Calculated properties

Formula & Case & Theory & Remark & Result \\
\hline
isolated neutral C–I atom pair & lowest electronic state found, relative to the separate atoms & scalar-relativistic Hartree-Fock & not checked against measurements; the basis may hold a barely bound electron too tightly & interaction energy ΔE$_{int}$ at 0.15 Å 10415.8 eV \\
an isolated pair of neutral Ni and W atoms & lowest electronic state found, relative to the separate atoms & scalar-relativistic r2SCAN & not checked against measurements; lacks spin-orbit coupling, which matters here & interaction energy ΔE$_{int}$ at 1 Å 135.0 eV; interaction energy ΔE$_{int}$ at 1.1 Å 80.01 eV; interaction energy ΔE$_{int}$ at 1.2 Å 47.17 eV; interaction energy ΔE$_{int}$ at 1.3 Å 27.49 eV; interaction energy ΔE$_{int}$ at 1.4 Å 15.55 eV; interaction energy ΔE$_{int}$ at 1.5 Å 8.289 eV \\
isolated neutral K–Nb atom pair & lowest electronic state found, relative to the separate atoms & scalar-relativistic r2SCAN & not checked against measurements & interaction energy ΔE$_{int}$ at 2 Å 2.353 eV; interaction energy ΔE$_{int}$ at 2.2 Å 0.760 eV; interaction energy ΔE$_{int}$ at 2.4 Å -0.018 eV; interaction energy ΔE$_{int}$ at 2.6 Å -0.409 eV \\
isolated neutral Cl–Fe atom pair & lowest electronic state found, relative to the separate atoms & scalar-relativistic LDA & not checked against measurements & interaction energy ΔE$_{int}$ at 1.1 Å 35.16 eV; interaction energy ΔE$_{int}$ at 1.2 Å 20.80 eV; interaction energy ΔE$_{int}$ at 1.3 Å 11.32 eV; interaction energy ΔE$_{int}$ at 1.4 Å 5.059 eV; interaction energy ΔE$_{int}$ at 1.5 Å 0.980 eV; interaction energy ΔE$_{int}$ at 1.6 Å -1.606 eV \\
isolated neutral As–Zr atom pair & lowest electronic state found, relative to the separate atoms & scalar-relativistic r2SCAN & not checked against measurements; r2SCAN's free Zr atom has a configuration that isn't the lowest in CCSD(T) & interaction energy ΔE$_{int}$ at 1.6 Å 10.66 eV; interaction energy ΔE$_{int}$ at 1.8 Å 2.040 eV; interaction energy ΔE$_{int}$ at 2 Å -1.852 eV; interaction energy ΔE$_{int}$ at 2.2 Å -3.132 eV \\
isolated neutral F–Kr atom pair & lowest electronic state found, relative to the separate atoms & scalar-relativistic r2SCAN & not checked against measurements & interaction energy ΔE$_{int}$ at 1 Å 48.99 eV; interaction energy ΔE$_{int}$ at 1.1 Å 30.09 eV; interaction energy ΔE$_{int}$ at 1.2 Å 18.97 eV; interaction energy ΔE$_{int}$ at 1.3 Å 12.21 eV; interaction energy ΔE$_{int}$ at 1.4 Å 7.910 eV; interaction energy ΔE$_{int}$ at 1.5 Å 5.061 eV \\
isolated neutral Mo–Hg atom pair & lowest electronic state found, relative to the separate atoms & scalar-relativistic CCSD(T) & not checked against measurements & interaction energy ΔE$_{int}$ at 0.8 Å 728.5 eV; interaction energy ΔE$_{int}$ at 0.9 Å 441.2 eV; interaction energy ΔE$_{int}$ at 1 Å 274.5 eV; interaction energy ΔE$_{int}$ at 1.1 Å 175.4 eV; interaction energy ΔE$_{int}$ at 1.2 Å 114.8 eV; interaction energy ΔE$_{int}$ at 1.3 Å 76.77 eV \\
isolated neutral Rb–W atom pair & lowest electronic state found, relative to the separate atoms & scalar-relativistic LDA & not checked against measurements; lacks spin-orbit coupling, which matters here & interaction energy ΔE$_{int}$ at 1.1 Å 142.3 eV; interaction energy ΔE$_{int}$ at 1.2 Å 92.44 eV; interaction energy ΔE$_{int}$ at 1.3 Å 60.77 eV; interaction energy ΔE$_{int}$ at 1.4 Å 39.95 eV; interaction energy ΔE$_{int}$ at 1.5 Å 26.32 eV; interaction energy ΔE$_{int}$ at 1.6 Å 17.07 eV \\
isolated neutral S–Rb atom pair & lowest electronic state found, relative to the separate atoms & scalar-relativistic MP2 & not checked against measurements & interaction energy ΔE$_{int}$ at 0.5 Å 1181.1 eV; interaction energy ΔE$_{int}$ at 0.6 Å 666.0 eV; interaction energy ΔE$_{int}$ at 0.7 Å 411.9 eV; interaction energy ΔE$_{int}$ at 0.8 Å 271.8 eV; interaction energy ΔE$_{int}$ at 0.9 Å 183.4 eV; interaction energy ΔE$_{int}$ at 1 Å 123.4 eV \\
isolated neutral Ge–Rh atom pair & lowest electronic state found, relative to the separate atoms & scalar-relativistic LDA & not checked against measurements & interaction energy ΔE$_{int}$ at 1.3 Å 32.39 eV; interaction energy ΔE$_{int}$ at 1.4 Å 17.48 eV; interaction energy ΔE$_{int}$ at 1.5 Å 8.120 eV; interaction energy ΔE$_{int}$ at 1.6 Å 2.262 eV; interaction energy ΔE$_{int}$ at 1.8 Å -3.505 eV; interaction energy ΔE$_{int}$ at 2 Å -5.286 eV \\
an isolated pair of neutral Si and V atoms & lowest electronic state found, relative to the separate atoms & scalar-relativistic r2SCAN & not checked against measurements & interaction energy ΔE$_{int}$ at 0.45 Å 939.0 eV; interaction energy ΔE$_{int}$ at 0.5 Å 697.7 eV; interaction energy ΔE$_{int}$ at 0.6 Å 415.4 eV; interaction energy ΔE$_{int}$ at 0.7 Å 266.4 eV \\
isolated neutral He–Sb atom pair & lowest electronic state found, relative to the separate atoms & scalar-relativistic MP2 & not checked against measurements & interaction energy ΔE$_{int}$ at 0.1 Å 6847.7 eV; interaction energy ΔE$_{int}$ at 0.125 Å 4729.3 eV; interaction energy ΔE$_{int}$ at 0.15 Å 3449.6 eV; interaction energy ΔE$_{int}$ at 0.2 Å 2057.9 eV; interaction energy ΔE$_{int}$ at 0.25 Å 1332.3 eV; interaction energy ΔE$_{int}$ at 0.3 Å 893.0 eV \\
isolated neutral He–Hf atom pair & lowest electronic state found, relative to the separate atoms & scalar-relativistic r2SCAN & not checked against measurements; lacks spin-orbit coupling, which matters here & interaction energy ΔE$_{int}$ at 3.25 Å 0.077 eV \\
isolated neutral Nb–Pt atom pair & lowest electronic state found, relative to the separate atoms & scalar-relativistic Hartree-Fock & not checked against measurements; lacks spin-orbit coupling, which matters here & interaction energy ΔE$_{int}$ at 1.1 Å 150.3 eV; interaction energy ΔE$_{int}$ at 1.2 Å 93.39 eV; interaction energy ΔE$_{int}$ at 1.3 Å 58.03 eV; interaction energy ΔE$_{int}$ at 1.4 Å 35.66 eV; interaction energy ΔE$_{int}$ at 1.5 Å 21.70 eV; interaction energy ΔE$_{int}$ at 1.6 Å 13.01 eV \\
isolated neutral Be–Y atom pair & lowest electronic state found, relative to the separate atoms & scalar-relativistic PBE0 & not checked against measurements & interaction energy ΔE$_{int}$ at 2.4 Å -0.555 eV \\
isolated neutral Mo–Cd atom pair & lowest electronic state found, relative to the separate atoms & scalar-relativistic Hartree-Fock & not checked against measurements & interaction energy ΔE$_{int}$ at 0.35 Å 8101.3 eV; interaction energy ΔE$_{int}$ at 0.4 Å 5563.1 eV; interaction energy ΔE$_{int}$ at 0.45 Å 3958.1 eV; interaction energy ΔE$_{int}$ at 0.5 Å 2916.3 eV; interaction energy ΔE$_{int}$ at 0.6 Å 1680.6 eV; interaction energy ΔE$_{int}$ at 0.7 Å 989.4 eV \\
an isolated pair of neutral He and Ga atoms & lowest electronic state found, relative to the separate atoms & scalar-relativistic CCSD(T) & not checked against measurements & interaction energy ΔE$_{int}$ at 2.2 Å 0.242 eV; interaction energy ΔE$_{int}$ at 2.4 Å 0.122 eV; interaction energy ΔE$_{int}$ at 2.6 Å 0.057 eV; interaction energy ΔE$_{int}$ at 2.8 Å 0.023 eV \\
isolated neutral K–Au atom pair & lowest electronic state found, relative to the separate atoms & scalar-relativistic ωB97M-V & not checked against measurements & interaction energy ΔE$_{int}$ at 0.7 Å 678.3 eV; interaction energy ΔE$_{int}$ at 0.8 Å 403.1 eV; interaction energy ΔE$_{int}$ at 0.9 Å 246.3 eV; interaction energy ΔE$_{int}$ at 1 Å 155.3 eV; interaction energy ΔE$_{int}$ at 1.1 Å 100.2 eV; interaction energy ΔE$_{int}$ at 1.2 Å 65.51 eV \\
isolated neutral B–Hg atom pair & lowest electronic state found, relative to the separate atoms & scalar-relativistic r2SCAN & not checked against measurements & interaction energy ΔE$_{int}$ at 1.8 Å 0.493 eV; interaction energy ΔE$_{int}$ at 2 Å -0.309 eV; interaction energy ΔE$_{int}$ at 2.2 Å -0.526 eV \\
an isolated pair of neutral Si and Br atoms & lowest electronic state found, relative to the separate atoms & scalar-relativistic MP2 & not checked against measurements & interaction energy ΔE$_{int}$ at 1.1 Å 62.85 eV; interaction energy ΔE$_{int}$ at 1.2 Å 41.42 eV; interaction energy ΔE$_{int}$ at 1.3 Å 26.24 eV; interaction energy ΔE$_{int}$ at 1.4 Å 15.70 eV; interaction energy ΔE$_{int}$ at 1.5 Å 8.539 eV; interaction energy ΔE$_{int}$ at 1.6 Å 3.760 eV \\
an isolated pair of neutral Co and Te atoms & lowest electronic state found, relative to the separate atoms & scalar-relativistic Hartree-Fock & not checked against measurements & interaction energy ΔE$_{int}$ at 0.3 Å 8731.6 eV; interaction energy ΔE$_{int}$ at 0.35 Å 5894.5 eV; interaction energy ΔE$_{int}$ at 0.4 Å 4124.3 eV; interaction energy ΔE$_{int}$ at 0.45 Å 2969.6 eV; interaction energy ΔE$_{int}$ at 0.5 Å 2126.5 eV; interaction energy ΔE$_{int}$ at 0.6 Å 1138.8 eV \\
an isolated pair of neutral P and Cl atoms & lowest electronic state found, relative to the separate atoms & scalar-relativistic PBE0 & not checked against measurements & interaction energy ΔE$_{int}$ at 0.45 Å 870.4 eV; interaction energy ΔE$_{int}$ at 0.5 Å 645.3 eV; interaction energy ΔE$_{int}$ at 0.6 Å 380.6 eV; interaction energy ΔE$_{int}$ at 0.7 Å 242.5 eV; interaction energy ΔE$_{int}$ at 0.8 Å 163.3 eV; interaction energy ΔE$_{int}$ at 0.9 Å 110.4 eV \\
isolated neutral Be–Xe atom pair & lowest electronic state found, relative to the separate atoms & scalar-relativistic Hartree-Fock & not checked against measurements & interaction energy ΔE$_{int}$ at 0.9 Å 87.68 eV; interaction energy ΔE$_{int}$ at 1 Å 62.06 eV; interaction energy ΔE$_{int}$ at 1.1 Å 44.44 eV; interaction energy ΔE$_{int}$ at 1.2 Å 31.84 eV; interaction energy ΔE$_{int}$ at 1.3 Å 22.78 eV; interaction energy ΔE$_{int}$ at 1.4 Å 16.31 eV \\
isolated neutral H–Sb atom pair & lowest electronic state found, relative to the separate atoms & scalar-relativistic ωB97M-V & not checked against measurements & interaction energy ΔE$_{int}$ at 0.05 Å 9520.5 eV; interaction energy ΔE$_{int}$ at 0.07 Å 5943.0 eV; interaction energy ΔE$_{int}$ at 0.1 Å 3451.0 eV; interaction energy ΔE$_{int}$ at 0.125 Å 2385.8 eV; interaction energy ΔE$_{int}$ at 0.15 Å 1740.0 eV; interaction energy ΔE$_{int}$ at 0.2 Å 1037.6 eV \\